compound & case & method & remark & quadrupole coupling C_Q of ⁷¹Ga [MHz] & field-gradient asymmetry η \\
\hline
low-density amorphous InGaZnO$_4$ (4.75 g/cm³) & Ga atom (neighbours O at 1.83, 1.86, 1.89 and 1.91 Å; nearest metal In at 3.10 Å; 3.9 Å from the defect) at an O vacancy (charge +2; the missing O was bonded to 2 In and 1 Ga; nearest metals Ga at 2.0 Å, In at 2.4 Å, Zn at 2.8 Å, Ga at 2.8 Å and In at 2.8 Å) & LAK on r²SCAN geometries & such values missed their lab check; a learned potential made the glass; includes a lasting rearrangement of the glass & 14.4 & 0.36 \\